Calculated properties

compound; symmetry; theory; volume-normalised absorption cross-section of a small spherical particle in water over 400–700 nm [μm²/μm³]; volume-normalised absorption cross-section of a small spherical particle in water over 700–1350 nm [μm²/μm³]
Ta₂Ca₂O₆F; Fd-3m; r2SCAN; 0.77; 1.0
La₄N₃S; R-3m; r2SCAN; 5.3; 19
Ga₂ZnAgCa; I-4m2; r2SCAN; 22; 6.0
Ga₂NiY₅; Pbam; r2SCAN; 21; 5.9
Au₂NbMg; P4/mmm; r2SCAN; 18; 5.2
Co₃Fe; Immm; r2SCAN; 15; 5.6
Zn₄AuCu₁₅; P4/mmm; r2SCAN; 29; 0.76
HfV4In; F-43m; r2SCAN; 13; 4.1
Y2Zn3In; Fmmm; r2SCAN; 23; 6.8
NiGdSi₂; Cmcm; r2SCAN; 16; 7.3
InRhRuZr; F-43m; r2SCAN; 9.9; 3.8
CaCuGaGe2; I-4m2; r2SCAN; 11; 5.9
Bi₃As; Pmm2; r²SCAN+rVV10; 8.0; 2.0
CoCr₂B₂; Cmmm; r2SCAN; 11; 4.4
AlGa₂Au₄Ba; R-3m; r2SCAN; 14; 3.3
ReTm₂B₆; Pbam; r2SCAN; 10; 5.9
HfYbP₂; R-3m; r2SCAN; 15; 8.7
Ga₃Cu₈Sc; P3m1; r2SCAN; 15; 2.4
Al₃Pd₂Ce; P6/mmm; r2SCAN; 20; 6.6
YAu2Zn9; I41/amd; r2SCAN; 11; 3.6
CoZr₃B₇; Cmcm; r2SCAN; 13; 5.6
Ga₂IrZr₂; P4/mnc; r2SCAN; 11; 3.4
ZnNi₇As₂; I4/mmm; r2SCAN; 20; 4.4
AlAg₂Ca₈; C2/m; r2SCAN; 52; 5.2
Al₂Mo₃Si₄; C2; r2SCAN; 6.8; 2.6
NiMo₃Ti₄; Pmmm; r2SCAN; 13; 4.0
CrSc₂B₆; Pbam; r2SCAN; 13; 5.4
AuAgPd₂Sc₄; R-3m; r2SCAN; 29; 7.9
PtSnS3; Pnma; r²SCAN+rVV10; 9.3; 3.2
Zn₂Au; I4/mmm; r2SCAN; 15; 1.7
Hf₅Sb; C2/m; r2SCAN; 13; 4.8
Ni₅HfB₂; Immm; r2SCAN; 15; 3.7